Computed values

We ran SevenNet-0 (machine-learned potential) on a (100) slab of La2Sb (I4/mmm, no. 139) (9.1 Å film) and found that its surface formation energy is 0.51 J/m².

We ran BLYP+D3(BJ) on a (001) slab of tin disulfide (SnS2) (Fd-3m, no. 227) (10.6 Å film) (remark: doubtful: it includes the strain energy of another functional's geometry) and found that its surface formation energy is 0.60 J/m².

We ran PET-OMAD-S (machine-learned potential) on a (100) slab of PbGeSSe (Pmn21, no. 31) (10.2 Å film) and found that its surface formation energy is 0.45 J/m².

When a (100) slab of strontium chloride (SrCl2) (Pnnm, no. 58) (13.2 Å film) is calculated with r²SCAN+D3(BJ)-ATM, the surface formation energy is 0.36 J/m².

We ran PET-MAD-S 1.6 (machine-learned potential) on a (110) slab of Si2CGe (Pmc21, no. 26) (6.0 Å film) and found that its surface formation energy is 1.07 J/m².

Experiment gives Co (Fm-3m) a mean surface energy of 2.282 J/m² (high temperature, near melting point). We ran RPBE on a (311) slab of face-centered cubic cobalt (13.8 Å film) (remark: doubtful: it includes the strain energy of another functional's geometry) and found that its surface formation energy is 2.31 J/m².

We ran SCAN on a (100) slab of zirconium silicon selenide (ZrSiSe) (P4/nmm, no. 129) (3.6 Å film) (remark: doubtful: it includes the strain energy of another functional's geometry) and found that its surface formation energy is 1.03 J/m².

When the (100) surface of TaW (Cmmm) (6.4 Å film) is calculated with DFT-LDA, the surface formation energy is 4.05 J/m².

We ran LAK on a (110) slab of cubic aluminum nitride (F-43m, no. 216) (7.8 Å film) (remark: doubtful: it includes the strain energy of another functional's geometry) and found that its surface formation energy is 2.49 J/m².

We ran MACE-MPA-0 (machine-learned potential) on a (001) slab of Zn2MgO3 (Immm, no. 71) (9.0 Å film) and found that its surface formation energy is 1.40 J/m².

When a (11-20) slab of InCuAg2 (P3m1, no. 156) (6.0 Å film) is calculated with r2SCAN meta-GGA (remark: doubtful: it includes the strain energy of another functional's geometry), the surface formation energy is 0.68 J/m².

When the (11-20) surface of Pb4SnSe4Te (R3m) (6.5 Å film) is calculated with PET-OMat-S (machine-learned potential), the surface formation energy is 0.38 J/m².